Cu2CdSnTeSe3 (space group Cm), electrons / r2SCAN with spin–orbit coupling (remark: The undoped crystal's own electrons and holes change the coefficient by 10 μV/K or more up to 10¹⁸ per cm³ at 300 K, up to 10¹⁹ at 600 K and up to 10¹⁹ at 900 K, and the second set's often at heavier doping and lower temperature too. Those values hang on the gap, and on giving electrons and holes the same relaxation time. r2SCAN usually makes a gap too narrow. HSE06 gives these bands a gap of 0.53 eV) / Seebeck coefficient at 900 K (doping 1e+18 per cm³): -74 μV/K / Seebeck coefficient at 900 K (doping 1e+19 per cm³): -100 μV/K / Seebeck coefficient at 900 K (doping 1e+20 per cm³): -125 μV/K